Mg4ZnSiAl4 (space group Pmmm), 1 + 1 superlattice
functional: DFT (LDA)
remark: doubtful: it includes the strain energy of another functional's geometry
heat of formation: 0.1 eV atom⁻¹